Relaxed structures from a DFT study of Sr on Sc's site in ScAl7N8 (Cm)

They can include metastable forms and reference structures, such as a clean host or a free molecule. Learned potentials proposed many of the starting structures, and made any amorphous part.

A periodic cell (Al28N32Sc3Sr, charge -1), relaxed in r2SCAN:
64
Lattice="-5.0116 6.3218 5.4805 5.0116 6.3218 -5.4805 -5.0257 6.3218 -5.484" pbc="T T T"
Al 0.004 11.009 -8.201
N -0.65 9.445 -7.389
Al -2.528 9.469 -7.316
Al -2.435 12.642 -7.304
N -0.523 12.643 -7.319
N 1.96 6.322 -5.463
N -3.052 9.471 -5.46
Sc 0.016 9.472 -5.489
N 2.065 9.503 -5.495
Sc -5.005 12.644 -5.499
N -2.937 12.643 -5.478
N -3.05 15.816 -5.458
Al -0.041 6.322 -5.448
Al -5.018 9.5 -5.431
Al -5.015 15.787 -5.43
N -0.529 7.84 -4.451
Al -2.405 7.897 -4.527
Al 2.523 7.93 -4.517
N -5.616 11.017 -4.502
Al -2.465 11.069 -4.542
N -0.589 11.135 -4.547
Al -2.463 14.217 -4.542
N -5.616 14.272 -4.503
N -5.695 8.154 -4.392
N -5.694 17.133 -4.392
Al -4.987 11.039 -2.751
Al 0.007 11.089 -2.778
Al -4.988 14.247 -2.751
N -3.084 4.728 -2.732
Al 0.035 4.754 -2.701
N 1.925 4.754 -2.687
N -3.085 7.915 -2.732
Al 0.037 7.89 -2.699
N 1.927 7.887 -2.683
Al -5.008 7.956 -2.72
N -3.097 11.022 -2.743
N -3.097 14.264 -2.743
N -0.736 12.643 -2.161
N -0.65 6.322 -1.933
N -5.661 9.52 -1.908
N -5.481 12.643 -1.864
Al -2.55 12.644 -1.87
N -0.522 3.147 -1.817
Al -2.438 3.16 -1.83
Al -2.531 6.321 -1.843
Al -7.539 9.496 -1.834
Al -2.437 9.483 -1.831
N -0.522 9.496 -1.816
Al -7.387 12.643 -1.848
Al -4.998 6.321 0.011
N -3.052 6.323 0.012
Sc -4.995 9.492 -0.008
N -2.946 9.463 -0.016
Sr -9.971 12.644 -0.031
N -7.633 12.643 -0.008
Al -2.468 4.737 0.941
N -5.6 7.83 0.934
Al -2.467 7.908 0.939
Al -2.487 11.035 0.961
Al -7.416 11.067 0.953
N -5.54 11.124 1.027
Al -5.006 7.875 2.702
N -3.083 4.765 2.757
N -3.084 7.877 2.754

A periodic cell (Al28N32Sc3Sr, charge +1, atomic moments summing to 1.6 μB), relaxed in r2SCAN with forces of up to 0.16 eV/Å left:
64
Lattice="-5.0116 6.3218 5.4805 5.0116 6.3218 -5.4805 -5.0257 6.3218 -5.484" pbc="T T T"
Al 0.055 11.031 -8.157
N -0.645 9.468 -7.418
Al -2.524 9.476 -7.319
Al -2.441 12.644 -7.303
N -0.521 12.644 -7.319
Al 0.003 6.322 -5.452
N 2.029 6.32 -5.464
Al -4.961 9.533 -5.465
N -3.024 9.473 -5.462
Sc -0.014 9.48 -5.491
N 2.046 9.501 -5.492
Sc -5.012 12.642 -5.494
N -2.943 12.644 -5.481
Al -4.96 15.748 -5.466
N -3.025 15.816 -5.462
N -0.531 7.824 -4.474
Al -2.421 7.879 -4.537
Al 2.474 7.951 -4.509
N -5.612 10.992 -4.5
Al -2.47 11.075 -4.541
N -0.591 11.152 -4.523
Al -2.471 14.211 -4.54
N -5.612 14.292 -4.501
N -5.685 8.202 -4.37
N -5.688 17.074 -4.363
Al 0.055 11.041 -2.785
N -3.064 4.729 -2.73
Al 0.031 4.763 -2.71
N 1.925 4.754 -2.69
Al -4.959 7.936 -2.681
N -3.065 7.915 -2.73
Al 0.032 7.882 -2.711
N 1.927 7.89 -2.691
Al -4.99 11.041 -2.748
N -3.095 11.027 -2.74
Al -4.99 14.245 -2.748
N -3.096 14.261 -2.739
N -0.715 12.644 -2.202
N -0.632 6.323 -1.931
N -5.656 9.498 -1.934
Al -2.596 12.644 -1.887
N -0.517 3.148 -1.814
Al -2.436 3.159 -1.827
Al -2.507 6.323 -1.841
Al -7.534 9.49 -1.839
Al -2.437 9.485 -1.827
N -0.517 9.498 -1.813
Al -7.412 12.645 -1.825
N -5.491 12.644 -1.84
Al -4.978 6.322 0.017
N -3.038 6.322 0.009
Sc -5.027 9.484 -0.008
N -2.967 9.464 -0.012
N -7.792 12.644 -0.004
Sr -0.114 12.637 -0.015
Al -2.466 4.738 0.935
Al -2.467 7.906 0.935
Al -7.431 11.087 0.944
N -5.604 7.811 0.96
Al -2.543 11.012 0.973
N -5.542 11.143 1.007
Al -4.956 7.924 2.698
N -3.064 4.761 2.755
N -3.064 7.884 2.754

A periodic cell (Al28N32Sc3Sr, charge +3), relaxed in r2SCAN with forces of up to 0.33 eV/Å left:
64
Lattice="-5.0116 6.3218 5.4805 5.0116 6.3218 -5.4805 -5.0257 6.3218 -5.484" pbc="T T T"
N -1.007 11.872 -9.543
N -1.099 13.158 -9.431
Al 0.064 11.115 -8.053
N -0.599 9.507 -7.468
Al -2.449 9.45 -7.397
Al -2.461 12.599 -7.2
N -0.514 12.582 -7.052
Al -4.678 10.06 -5.811
Sr -4.76 7.329 -5.701
Al -4.837 15.646 -5.662
N 2.132 9.377 -5.46
N -2.964 9.459 -5.497
Sc 0.033 9.5 -5.507
N -3.005 15.814 -5.51
N -3.062 12.599 -5.425
N -5.574 10.935 -4.557
Al 2.207 7.741 -4.542
N -0.458 7.827 -4.484
Al -2.299 7.878 -4.494
Al -2.398 11.09 -4.493
N -0.539 11.12 -4.464
Al -2.473 14.183 -4.541
N -5.613 14.515 -4.498
Al 0.007 4.774 -2.805
N -3.095 7.862 -2.757
Al -4.94 10.994 -2.802
N -3.055 14.241 -2.752
Al -4.936 14.271 -2.76
N -3.08 4.717 -2.741
N 1.91 4.737 -2.689
Al 0.035 7.843 -2.709
N 1.922 7.826 -2.661
N -3.064 11.001 -2.745
Al 0.047 11.093 -2.703
Al -4.974 7.75 -2.532
N -5.633 9.397 -2.071
N -5.53 12.627 -1.993
N -0.666 12.642 -2.013
N -0.491 3.152 -1.864
N -0.614 6.286 -1.906
Al -7.497 9.459 -1.915
Al -7.405 12.596 -1.91
Al -2.529 12.614 -1.865
Al -2.424 3.119 -1.829
Al -2.491 6.288 -1.83
Al -2.45 9.478 -1.837
N -0.527 9.462 -1.849
Sc -5.042 9.468 -0.09
Al -5.176 12.618 -0.094
N -3.26 12.603 -0.099
N -2.941 6.313 0.049
N -2.952 9.513 -0.009
N -7.668 12.656 -0.037
Al -4.898 6.29 0.148
Sc -0.124 6.43 0.078
Al -2.432 4.653 0.943
N -5.613 7.82 0.911
Al -7.456 11.081 0.92
Al -2.734 11.129 0.888
Al -2.475 7.97 0.954
N -5.574 11.102 0.951
Al -5.012 7.868 2.608
N -3.054 4.713 2.732
N -3.1 7.871 2.754

A periodic cell (Al28N32Sc3Sr, atomic moments summing to 0.8 μB), relaxed in r2SCAN with forces of up to 0.14 eV/Å left:
64
Lattice="-5.0116 6.3218 5.4805 5.0116 6.3218 -5.4805 -5.0257 6.3218 -5.484" pbc="T T T"
Al 0.018 11.029 -8.204
N -0.638 9.461 -7.389
Al -2.514 9.479 -7.308
Al -2.436 12.643 -7.302
N -0.522 12.644 -7.306
N -2.717 6.321 -5.482
N 1.999 6.322 -5.468
N -3.045 9.468 -5.459
Sc 0.004 9.474 -5.484
N 2.057 9.497 -5.481
Sc -5.012 12.644 -5.489
N -2.942 12.643 -5.476
N -3.044 15.818 -5.459
Al -0.022 6.321 -5.438
Al -4.998 9.496 -5.421
Al -4.998 15.793 -5.421
N -0.539 7.834 -4.457
Al -2.428 7.883 -4.525
Al 2.537 7.937 -4.506
N -5.61 11.003 -4.496
Al -2.484 11.065 -4.55
N -0.601 11.154 -4.521
Al -2.484 14.221 -4.549
N -5.61 14.285 -4.496
N -5.662 8.114 -4.405
N -5.661 17.176 -4.407
Al 0.051 11.014 -2.797
N -3.076 4.728 -2.719
Al 0.037 4.761 -2.703
N 1.929 4.753 -2.69
Al -4.993 7.937 -2.723
N -3.076 7.915 -2.719
Al 0.037 7.881 -2.702
N 1.928 7.889 -2.689
Al -4.993 11.029 -2.745
N -3.095 11.02 -2.742
Al -4.993 14.257 -2.745
N -3.095 14.266 -2.742
N -0.758 12.643 -2.288
N -0.641 6.321 -1.927
N -5.65 9.504 -1.907
Al -2.643 12.643 -1.881
N -0.524 3.144 -1.805
Al -2.444 3.166 -1.818
Al -2.52 6.321 -1.837
Al -7.525 9.485 -1.827
Al -2.443 9.476 -1.818
N -0.524 9.497 -1.805
Al -7.383 12.643 -1.823
N -5.476 12.643 -1.848
Sr -0.017 12.647 -0.152
Al -4.986 6.321 0.008
N -3.044 6.322 0.022
Sc -5.007 9.491 -0.002
N -2.954 9.468 0
Al -2.457 4.734 0.941
Al -2.457 7.909 0.941
N -5.613 7.81 0.959
Al -2.472 11.029 0.973
Al -7.441 11.082 0.955
N -5.552 11.131 1.023
Al -4.961 7.95 2.682
N -3.071 4.765 2.764
N -3.071 7.877 2.765

A periodic cell (Al28N32Sc3Sr, charge +2, atomic moments summing to 2.3 μB), relaxed in r2SCAN with forces of up to 0.19 eV/Å left:
64
Lattice="-5.0116 6.3218 5.4805 5.0116 6.3218 -5.4805 -5.0257 6.3218 -5.484" pbc="T T T"
Al 0.076 11.046 -8.137
N -0.646 9.487 -7.447
Al -2.523 9.48 -7.326
Al -2.45 12.643 -7.296
N -0.521 12.643 -7.313
Al -2.524 15.807 -7.326
Al -0.018 6.321 -5.451
N 2.025 6.322 -5.466
N -3.016 9.467 -5.466
Sc -0.032 9.49 -5.503
N 2.028 9.497 -5.49
Al -4.939 9.55 -5.484
Sc -5.022 12.643 -5.476
N -2.95 12.643 -5.473
Al -4.939 15.736 -5.484
N -3.017 15.819 -5.466
N -0.518 7.834 -4.471
Al -2.404 7.876 -4.534
Al 2.422 7.946 -4.509
N -5.617 10.968 -4.506
Al -2.474 11.075 -4.537
N -0.591 11.159 -4.503
Al -2.474 14.212 -4.537
N -5.617 14.319 -4.506
N -5.701 8.208 -4.36
N -5.701 17.079 -4.36
Al -4.987 11.036 -2.757
Al 0.072 11.013 -2.788
Al -4.987 14.251 -2.756
N -3.055 4.734 -2.73
Al 0.033 4.764 -2.705
N 1.924 4.755 -2.689
Al -4.935 7.918 -2.656
N -3.056 7.91 -2.73
Al 0.033 7.878 -2.705
N 1.924 7.888 -2.689
N -3.097 11.024 -2.739
N -3.097 14.263 -2.739
N -0.732 12.643 -2.217
N -5.657 9.478 -1.967
N -0.621 6.321 -1.919
N -5.479 12.643 -1.852
Al -2.647 12.643 -1.884
N -0.518 3.139 -1.806
Al -2.44 3.158 -1.823
Al -2.492 6.322 -1.835
Al -2.44 9.485 -1.823
N -0.517 9.503 -1.806
Al -7.397 12.643 -1.826
Al -4.97 6.321 0.026
N -3.032 6.322 0.013
Sc -5.044 9.475 -0.022
N -2.984 9.468 -0.01
N -7.772 12.643 -0.004
Sr -0.069 12.643 -0.029
Al -2.472 4.732 0.933
Al -2.472 7.911 0.933
Al -7.416 11.089 0.946
N -5.603 7.806 0.977
Al -2.589 11.019 0.971
N -5.53 11.13 1.009
Al -4.94 7.952 2.692
N -3.06 4.761 2.758
N -3.06 7.882 2.758

A periodic cell (Al56N64Sc7Sr, charge -1), relaxed in r2SCAN:
128
Lattice="-10.0372 -6.3218 -0.0035 10.0372 -6.3218 0.0035 0.0141 -6.3218 10.9645" pbc="T T T"
N 1.991 -9.489 0.027
N -7.608 -6.322 -0.001
Al -5.066 -6.322 0.03
N -3.063 -6.322 0.017
N 2.078 -6.322 0.009
Al 5.068 -6.322 0.039
N 7.014 -6.322 0.023
N 1.991 -3.154 0.028
Al 0.016 -9.459 0.059
Al 0.016 -3.185 0.06
Al -2.482 -7.904 0.946
Al -2.482 -4.74 0.946
Al 2.635 -11.065 0.965
Al -2.463 -11.028 0.964
N -0.593 -7.953 0.996
Al -7.401 -7.9 0.961
N -5.525 -7.854 1.022
Al 2.559 -7.89 0.952
Al 7.574 -7.937 0.968
N 4.44 -7.803 1.002
N -5.525 -4.789 1.022
Al 2.559 -4.754 0.952
N 4.441 -4.841 1.002
N -0.593 -4.691 0.997
N -0.65 -10.813 1.091
N -0.649 -1.831 1.092
Al -4.989 -11.082 2.759
N -3.092 -11.078 2.779
N 1.951 -11.051 2.76
Al 0.029 -11.02 2.764
N -8.086 -7.915 2.757
Al -4.953 -7.89 2.774
N -3.054 -7.888 2.778
Al 0.027 -7.917 2.752
N 1.941 -7.922 2.761
Al 5.048 -7.884 2.763
N 6.945 -7.888 2.782
Al -4.953 -4.753 2.774
N -3.054 -4.755 2.777
Al 0.027 -4.727 2.753
N 1.941 -4.722 2.761
Al 0.029 -1.625 2.764
Al 2.518 -12.644 3.644
N -0.614 -9.462 3.586
N -5.631 -6.322 3.553
Al 2.506 -6.322 3.642
N 4.386 -6.322 3.557
N -0.614 -3.182 3.586
Al -2.431 -12.644 3.66
N -0.51 -12.644 3.671
Al -7.444 -9.481 3.658
N -5.53 -9.483 3.675
Al -2.494 -9.486 3.654
Al 2.593 -9.485 3.662
N 4.507 -9.482 3.678
Al 7.543 -9.479 3.657
Al -2.414 -6.322 3.669
N -0.504 -6.322 3.663
Sc 0.026 -15.788 5.492
Sc -5.011 -12.644 5.482
N -2.941 -12.644 5.487
Al 0.039 -12.644 5.518
N 1.996 -12.644 5.506
Sc 5.026 -12.643 5.491
N -7.944 -9.48 5.483
Al -4.978 -9.483 5.517
N -3.031 -9.484 5.504
Sc 0.026 -9.499 5.492
N 2.093 -9.486 5.487
Al 5.059 -9.482 5.52
N 7.006 -9.481 5.507
N -2.94 -6.322 5.489
Al 0.038 -6.322 5.501
N 1.996 -6.322 5.501
Al -2.454 -14.211 6.429
Al 2.561 -14.238 6.44
Al -2.453 -11.077 6.429
Al 7.584 -11.074 6.434
Al -7.473 -11.049 6.429
Al 2.561 -11.05 6.44
Al -2.454 -7.891 6.43
Al 2.565 -7.916 6.433
N -0.572 -7.829 6.426
N -0.572 -4.815 6.425
N -0.575 -14.123 6.485
N -0.574 -11.164 6.485
N -5.59 -10.97 6.47
N 4.44 -10.972 6.476
N -5.598 -7.993 6.472
N 4.447 -7.995 6.473
Al -4.953 -14.253 8.22
N -3.054 -14.246 8.235
Al 0.034 -14.203 8.244
N -8.092 -11.089 8.239
Al 0.035 -11.084 8.244
Al -4.953 -11.035 8.22
N -3.053 -11.041 8.236
Al 5.049 -11.037 8.235
N 6.942 -11.031 8.235
Al -4.988 -7.929 8.231
N -3.095 -7.934 8.231
Al 0.023 -7.874 8.193
N 1.945 -7.877 8.243
Al 0.023 -4.769 8.193
N 1.946 -14.209 8.251
N 1.947 -11.078 8.251
N -0.715 -6.322 8.812
N -0.634 -12.643 9.031
N -5.648 -9.492 9.024
N 4.389 -9.474 9.027
Al -2.425 -15.81 9.143
N -0.505 -15.812 9.148
Al 2.507 -15.816 9.131
Al -7.367 -12.644 9.121
N -5.465 -12.644 9.092
Al -2.522 -12.644 9.135
Al 7.517 -12.644 9.099
Al -2.425 -9.477 9.143
N -0.505 -9.475 9.149
Al 2.507 -9.472 9.132
Al 2.593 -12.644 9.152
N 4.508 -12.644 9.151
Sr -9.928 -12.644 10.928
N -2.945 -15.792 10.956
Sc 5.04 -15.786 10.958
Sc 0.019 -12.644 10.956
N -2.945 -9.495 10.956
Sc 5.04 -9.502 10.958

A periodic cell (Al56N64Sc7Sr, charge +1, atomic moments summing to 1.6 μB), relaxed in r2SCAN with forces of up to 0.11 eV/Å left:
128
Lattice="-10.0372 -6.3218 -0.0035 10.0372 -6.3218 0.0035 0.0141 -6.3218 10.9645" pbc="T T T"
N 2.001 -9.482 0.022
Al 0.065 -9.426 0.024
N -7.815 -6.322 -0.002
Al -5.011 -6.322 0.028
N -3.04 -6.323 0.014
N 2.078 -6.321 0.002
Al 5.053 -6.322 0.033
N 7.053 -6.323 0.018
Al 0.07 -3.227 0.016
N 2.001 -3.16 0.022
Al 2.595 -11.087 0.949
Al -7.439 -7.877 0.945
Al -2.481 -7.908 0.944
Al -2.485 -4.737 0.943
Al -2.528 -11.009 0.975
N -0.589 -7.973 0.991
Al 7.491 -7.957 0.977
Al 2.567 -7.882 0.953
N -5.562 -7.825 1.005
N 4.454 -7.805 0.997
N -5.564 -4.82 1.005
Al 2.568 -4.761 0.953
N 4.454 -4.839 0.996
N -0.592 -4.667 0.991
N -0.648 -10.776 1.106
N -0.658 -1.888 1.118
Al 0.037 -7.915 2.749
Al 0.037 -4.729 2.748
Al -4.997 -11.081 2.762
N -3.094 -11.078 2.778
N 1.954 -11.051 2.76
Al 0.063 -11.029 2.805
Al -9.969 -7.929 2.813
N -8.083 -7.913 2.755
Al -4.968 -7.885 2.76
N -3.063 -7.889 2.764
N 1.945 -7.919 2.758
Al 5.037 -7.884 2.767
N 6.941 -7.886 2.782
Al -4.97 -4.758 2.76
N -3.065 -4.754 2.764
N 1.944 -4.723 2.758
N -5.633 -6.322 3.549
Al 2.527 -12.642 3.647
N -0.623 -9.47 3.563
Al 2.507 -6.321 3.644
N 4.385 -6.321 3.555
N -0.627 -3.169 3.557
Al -2.435 -12.642 3.664
N -0.511 -12.641 3.661
Al -7.445 -9.484 3.659
N -5.534 -9.48 3.668
Al -2.511 -9.482 3.65
Al 2.592 -9.481 3.662
N 4.503 -9.485 3.672
Al 7.521 -9.483 3.654
Al -2.431 -6.322 3.662
N -0.513 -6.32 3.66
Sc 0.007 -15.8 5.483
Sc -5.007 -12.643 5.479
N -2.936 -12.644 5.483
Al 0.048 -12.643 5.521
N 1.995 -12.643 5.5
Sc 5.019 -12.644 5.487
N -7.964 -9.484 5.481
Al -4.979 -9.488 5.512
N -3.027 -9.485 5.499
Sc 0.01 -9.488 5.484
N 2.077 -9.481 5.485
Al 5.057 -9.479 5.516
N 7.011 -9.481 5.503
N -2.944 -6.322 5.485
Al 0.046 -6.323 5.498
N 1.992 -6.322 5.5
Al -2.455 -14.209 6.428
Al 2.559 -14.239 6.43
Al -7.468 -11.052 6.422
Al -2.455 -11.078 6.427
Al 7.565 -11.072 6.426
Al 2.56 -11.048 6.43
Al -2.472 -7.894 6.42
Al 2.571 -7.913 6.425
N -0.584 -7.813 6.449
N -0.568 -14.131 6.475
N -0.569 -11.156 6.475
N -5.59 -10.974 6.469
N 4.439 -10.968 6.469
N -5.599 -7.998 6.464
N 4.448 -7.992 6.472
N -0.584 -4.832 6.451
Al -4.961 -14.242 8.222
N -3.056 -14.243 8.236
Al 0.044 -14.198 8.233
N 1.951 -14.211 8.245
N -8.084 -11.082 8.238
Al 0.044 -11.09 8.231
N 1.952 -11.076 8.245
Al -9.968 -11.03 8.176
Al -4.963 -11.046 8.222
N -3.057 -11.046 8.236
Al 5.041 -11.033 8.225
N 6.944 -11.033 8.232
Al -4.997 -7.934 8.221
N -3.094 -7.935 8.227
Al 0.069 -7.936 8.177
N 1.953 -7.884 8.241
N -0.711 -6.323 8.752
N -0.617 -12.644 9.031
N -5.641 -9.493 9.018
N 4.398 -9.473 9.022
Al -2.432 -15.803 9.14
Al 2.523 -15.808 9.125
Al -7.403 -12.644 9.146
N -5.495 -12.644 9.122
Al -2.507 -12.644 9.126
Al 2.597 -12.644 9.143
N 4.523 -12.644 9.148
Al 7.439 -12.645 9.077
Al -2.435 -9.485 9.139
Al 2.526 -9.479 9.124
N -0.505 -15.812 9.153
N -0.507 -9.474 9.152
Sr 9.933 -12.654 10.937
N -2.956 -15.794 10.956
Sc 5.01 -15.807 10.957
Sc 0.019 -12.644 10.961
N -2.961 -9.495 10.955
Sc 5.017 -9.482 10.958

A periodic cell (Al56N64Sc7Sr, atomic moments summing to 0.8 μB), relaxed in r2SCAN with forces of up to 0.11 eV/Å left:
128
Lattice="-10.0372 -6.3218 -0.0035 10.0372 -6.3218 0.0035 0.0141 -6.3218 10.9645" pbc="T T T"
N 1.994 -9.486 0.024
N -7.725 -6.322 -0.002
Al -5.018 -6.321 0.032
N -3.049 -6.322 0.011
N 2.082 -6.322 0.001
Al 5.063 -6.322 0.035
N 1.995 -3.158 0.023
Al 0.034 -9.462 0.063
Al 0.034 -3.181 0.064
Al -2.474 -7.905 0.941
Al 2.561 -7.888 0.948
Al 2.561 -4.756 0.948
Al -2.474 -4.738 0.941
Al 2.603 -11.079 0.959
Al -2.456 -11.024 0.961
N -0.588 -7.963 0.991
Al -7.434 -7.886 0.955
Al 7.582 -7.94 0.965
N -5.55 -7.835 1.007
N 4.446 -7.803 0.994
N -5.55 -4.807 1.007
N 4.446 -4.84 0.994
N -0.588 -4.679 0.992
N -0.622 -10.854 1.067
N -0.621 -1.789 1.067
Al 0.03 -7.919 2.747
Al 0.029 -4.724 2.747
Al -4.989 -11.082 2.753
N -3.089 -11.081 2.764
Al 0.037 -11.034 2.755
N 1.952 -11.049 2.762
N -8.085 -7.917 2.758
Al -4.964 -7.888 2.76
N -3.061 -7.891 2.764
N 1.941 -7.92 2.755
Al 5.048 -7.883 2.757
N 6.948 -7.884 2.768
Al -4.964 -4.756 2.761
N -3.061 -4.752 2.764
N 1.941 -4.724 2.756
Al 0.038 -1.609 2.755
N -5.636 -6.322 3.545
Al 2.516 -12.644 3.641
Al -2.5 -9.489 3.641
N -0.619 -9.469 3.568
Al 7.537 -9.476 3.644
Al 2.507 -6.322 3.635
N 4.386 -6.322 3.552
N -0.619 -3.175 3.568
Al -2.429 -12.643 3.655
N -0.512 -12.644 3.668
Al -7.449 -9.482 3.654
N -5.535 -9.484 3.665
Al 2.588 -9.484 3.658
N 4.502 -9.481 3.668
Al -2.428 -6.322 3.656
N -0.513 -6.322 3.658
Sc 0.013 -15.79 5.474
N -2.937 -12.643 5.482
Al 0.042 -12.644 5.51
N 1.996 -12.644 5.503
Sc 5.011 -12.644 5.48
N -7.958 -9.486 5.483
Al -4.982 -9.488 5.504
N -3.031 -9.489 5.494
Sc 0.013 -9.497 5.474
N 2.079 -9.479 5.486
Al 5.056 -9.477 5.507
N 7.006 -9.476 5.497
N -2.951 -6.322 5.48
Al 0.041 -6.322 5.485
N 1.99 -6.322 5.498
Sc 5.033 -6.322 5.477
Al -2.452 -14.208 6.423
Al 2.555 -14.24 6.432
Al -7.466 -11.052 6.42
Al -2.451 -11.079 6.423
Al 7.557 -11.068 6.414
Al 2.555 -11.047 6.432
Al -2.48 -7.897 6.411
Al 2.571 -7.914 6.423
N -0.591 -7.814 6.434
N -0.591 -4.829 6.433
N -0.569 -14.128 6.479
N -0.569 -11.159 6.479
N -5.59 -10.973 6.467
N 4.434 -10.965 6.464
N -5.603 -8 6.46
N 4.448 -7.992 6.47
Al -9.975 -11.007 8.149
Al -4.955 -14.246 8.218
N -3.054 -14.244 8.232
Al 0.041 -14.197 8.238
N 1.95 -14.213 8.249
N -8.092 -11.089 8.24
Al 0.041 -11.09 8.238
N 1.951 -11.075 8.249
Al -4.955 -11.042 8.219
N -3.054 -11.044 8.232
Al 5.033 -11.026 8.221
N 6.933 -11.025 8.22
Al 0.063 -7.959 8.153
Al -5.005 -7.94 8.217
N -3.104 -7.941 8.217
N 1.946 -7.877 8.243
N -0.756 -6.322 8.653
N -0.625 -12.643 9.03
N -5.644 -9.497 9.022
N 4.394 -9.469 9.024
Al -2.432 -15.804 9.14
N -0.507 -15.816 9.15
Al 2.517 -15.81 9.136
Al -7.371 -12.643 9.138
N -5.477 -12.644 9.11
Al -2.512 -12.644 9.129
Al 2.597 -12.644 9.145
N 4.522 -12.644 9.14
Al 7.401 -12.644 9.071
Al -2.432 -9.483 9.14
Al 2.517 -9.477 9.135
N -0.507 -9.471 9.15
Sr 0.003 -6.321 10.781
N -2.943 -15.795 10.954
Sc 5.034 -15.797 10.96
Sc 0.023 -12.643 10.958
N 7.05 -12.644 10.961
N -2.943 -9.491 10.954
Sc 5.034 -9.49 10.96

A periodic cell (Al56N64Sc7Sr, charge +2, atomic moments summing to 2.4 μB), relaxed in r2SCAN:
128
Lattice="-10.0372 -6.3218 -0.0035 10.0372 -6.3218 0.0035 0.0141 -6.3218 10.9645" pbc="T T T"
N 2.005 -9.487 0.019
Al 0.086 -9.404 0.001
N -7.811 -6.322 -0.002
Al -4.997 -6.322 0.025
N -3.029 -6.322 0.014
N 2.072 -6.322 0.003
Al 5.039 -6.322 0.03
N 7.058 -6.322 0.016
Al 0.086 -3.24 0
N 2.005 -3.156 0.019
Al -7.427 -7.881 0.949
Al -2.489 -7.908 0.944
Al -2.489 -4.736 0.944
Al 2.61 -11.085 0.952
Al -2.577 -11.012 0.973
N -0.591 -7.991 0.991
Al 7.461 -7.954 0.976
Al 2.571 -7.882 0.954
N -5.557 -7.82 1.003
N 4.457 -7.806 0.994
N -5.557 -4.822 1.002
Al 2.571 -4.762 0.955
N 4.458 -4.837 0.994
N -0.591 -4.652 0.99
N -0.667 -10.75 1.125
N -0.667 -1.894 1.124
Al 0.04 -7.912 2.748
Al 0.04 -4.731 2.748
Al -5.006 -11.082 2.766
N -3.101 -11.081 2.776
N 1.957 -11.055 2.756
Al 0.082 -11.043 2.835
Al -9.955 -7.922 2.831
N -8.081 -7.91 2.753
Al -4.967 -7.885 2.759
N -3.063 -7.889 2.762
N 1.943 -7.919 2.756
Al 5.031 -7.882 2.769
N 6.936 -7.885 2.779
Al -4.967 -4.758 2.759
N -3.063 -4.755 2.762
N 1.943 -4.724 2.756
N -0.635 -9.483 3.535
N -5.627 -6.321 3.546
N -0.635 -3.16 3.534
Al 2.54 -12.644 3.649
Al -2.529 -9.482 3.646
Al 7.508 -9.483 3.65
Al 2.505 -6.322 3.649
N 4.38 -6.322 3.556
Al -2.447 -12.644 3.665
N -0.517 -12.644 3.656
Al -7.444 -9.486 3.66
N -5.536 -9.48 3.667
Al 2.593 -9.479 3.664
N 4.501 -9.485 3.67
Al -2.434 -6.322 3.662
N -0.513 -6.321 3.663
Sc -5.008 -12.644 5.48
N -2.932 -12.644 5.484
Al 0.051 -12.644 5.525
N 1.993 -12.644 5.496
Sc 5.016 -12.644 5.486
N -7.979 -9.487 5.479
Al -4.98 -9.484 5.51
N -3.021 -9.486 5.497
Sc -0.006 -9.481 5.475
N 2.059 -9.479 5.482
Al 5.058 -9.481 5.513
N 7.016 -9.48 5.501
Sc 10.031 -9.485 5.478
N -2.946 -6.322 5.484
Al 0.047 -6.322 5.501
N 1.986 -6.322 5.503
Al -2.454 -14.209 6.427
Al 2.555 -14.241 6.426
Al -7.465 -11.052 6.419
Al -2.454 -11.078 6.427
Al 7.554 -11.073 6.424
Al 2.555 -11.046 6.425
Al -2.483 -7.892 6.42
Al 2.572 -7.914 6.422
N -0.564 -14.138 6.47
N -0.564 -11.149 6.469
N -5.589 -10.971 6.466
N 4.434 -10.967 6.466
N -5.603 -7.999 6.462
N 4.448 -7.994 6.469
N -0.591 -7.806 6.464
N -0.591 -4.837 6.464
Al -4.959 -14.241 8.218
N -3.053 -14.242 8.235
Al 0.049 -14.195 8.227
N 1.952 -14.212 8.244
N -8.083 -11.084 8.24
Al 0.049 -11.093 8.227
N 1.952 -11.076 8.244
Al -9.956 -11.012 8.171
Al -4.959 -11.047 8.219
N -3.053 -11.047 8.235
Al 5.035 -11.03 8.221
N 6.939 -11.031 8.231
Al 0.081 -7.955 8.174
Al -5.002 -7.937 8.217
N -3.098 -7.935 8.227
N 1.954 -7.883 8.244
N -0.721 -6.322 8.748
N -0.611 -12.644 9.033
N -5.636 -9.495 9.016
N 4.401 -9.471 9.02
Al -2.44 -15.802 9.137
Al 2.533 -15.808 9.118
Al -7.389 -12.644 9.138
N -5.488 -12.644 9.123
Al -2.505 -12.644 9.125
Al 2.596 -12.644 9.142
N 4.525 -12.644 9.147
Al 7.406 -12.644 9.074
Al -2.44 -9.486 9.137
Al 2.533 -9.481 9.118
N -0.507 -15.818 9.155
N -0.507 -9.47 9.155
Sr 9.964 -12.643 10.94
Sc -5.025 -9.487 10.95
N -2.958 -15.795 10.956
Sc 0.011 -12.644 10.961
N -2.958 -9.493 10.955
Sc 5.012 -9.478 10.953
